{"formula": "Sc2Ta2C3", "sg": "C2/m", "case": "(3 1 -1) surface plane", "xc": "DFT (r2SCAN)", "γ_surf [J/m²]": 1.78}
{"formula": "FeSiB", "sg": "Cmcm", "case": "(151) surface, slab: large", "xc": "DFT (r2SCAN)", "r2SCAN-calculated oxygen adsorption energy ΔE_O [eV]": -1.383}
{"formula": "BaAgP", "sg": "P63/mmc", "xc": "DFT (r2SCAN)", "B0 [GPa]": 56}
{"formula": "PtIn6Ga2O8", "sg": "Fm-3m", "case": "(331) surface", "xc": "DFT (r2SCAN)", "γ_surf [J/m²]": 0.84}
{"formula": "Nb2Pt3", "sg": "Immm", "case": "(0 1 7) surface plane", "xc": "DFT (r2SCAN)", "remark": "perhaps lowered by a distortion", "γ_surf [J/m²]": 2.40}
{"formula": "La3Ni2Cu3", "sg": "Cmcm", "xc": "DFT (r2SCAN)", "rigidity modulus [GPa]": 16, "elastic modulus [GPa]": 44}
{"formula": "YRe2", "sg": "P63/mmc", "case": "(10-11) surface plane", "xc": "r²SCAN+rVV10", "γ_surf [J/m²]": 2.72}
{"formula": "CdAlSbS", "sg": "Pca21", "xc": "DFT (r2SCAN)", "V/N [A^3/atom]": 27.0}
{"formula": "Li4LaP2", "sg": "R-3m", "case": "(10-11) surface plane", "xc": "DFT (r2SCAN)", "γ_surf [J/m²]": 0.72}
{"formula": "Zr15WSi16", "sg": "Cm", "xc": "DFT (r2SCAN)", "rigidity modulus [GPa]": 100, "elastic modulus [GPa]": 246}
{"formula": "CeZr6O14", "sg": "Pmm2", "xc": "r²SCAN+rVV10", "rigidity modulus [GPa]": 75, "elastic modulus [GPa]": 198}
{"formula": "NbNiAs", "sg": "Pnma", "case": "(2 1 0) surface plane", "xc": "RPBE", "E_ads(O) from RPBE [eV]": -0.776, "RPBE-calculated adsorption energy E_ads for OOH [eV]": 2.36, "RPBE adsorption energy difference ΔE_O − ΔE_OOH [eV]": -3.14}
{"formula": "Zr4Pd2O", "sg": "Fd-3m", "xc": "DFT (PBEsol)", "E_f [eV atom⁻¹]": -1.23}
{"formula": "NbTe5", "sg": "P21/m", "xc": "r²SCAN+D4", "mass per unit volume [g/cm3]": 6.19, "DOS at the Fermi level [per eV per atom]": 0.248}
{"formula": "K3Tl3SnO8", "sg": "R-3m", "xc": "DFT (r2SCAN)", "B0 [GPa]": 78}
{"formula": "Zr5Al", "sg": "Cmmm", "xc": "DFT (r2SCAN)", "rigidity modulus [GPa]": 37, "elastic modulus [GPa]": 99}
{"formula": "Y3ScO6", "sg": "Ia-3", "xc": "DFT (r2SCAN)", "mass per unit volume [g/cm3]": 4.79, "decomposition energy ΔEd (compound minus competing phases) [meV/atom]": 29, "cohesive energy (E_coh) [eV atom⁻¹]": 7.19}
{"formula": "ordered In1.5Al0.5O3", "sg": "R-3", "case": "tantalum in an interstitial position", "xc": "r²SCAN, against HSE06's band edges", "deepest defect level measured from the nearest band edge [eV]": 0.97}
{"formula": "CaCu3Sn4O12", "sg": "Im-3", "xc": "hybrid DFT (HSE06)", "theoretical electronic band gap [eV]": 3.24}
{"formula": "AgAl3As2Te2", "sg": "Pm", "case": "elements: metals", "xc": "r²SCAN+rVV10", "E_form of the lowest-energy stoichiometric antisite pair [eV]": -0.06}
{"formula": "Hf4TaN4", "sg": "I4/m", "case": "(0 0 1) surface plane", "xc": "DFT (r2SCAN)", "r2SCAN-calculated oxygen adsorption energy ΔE_O [eV]": -2.394}
{"formula": "BaIrZn3", "sg": "Imma", "xc": "r²SCAN+rVV10", "E_f [eV atom⁻¹]": -0.37}
{"formula": "Sc5S7", "sg": "C2/m", "xc": "r²SCAN+rVV10", "mass per unit volume [g/cm3]": 3.26, "decomposition energy ΔEd (compound minus competing phases) [meV/atom]": 41, "cohesive energy (E_coh) [eV atom⁻¹]": 5.74, "DOS at the Fermi level [per eV per atom]": 0.17}
{"formula": "Ni4Cu4Zn", "sg": "I4/mmm", "case": "(1 0 1) surface plane", "xc": "DFT (r2SCAN)", "E_vac − EF [eV]": 4.61}